Computed values

compound  space group  method  average volume per atom [Å³/atom]
Ga2AsBi  P3m1, No. 156  LDA  27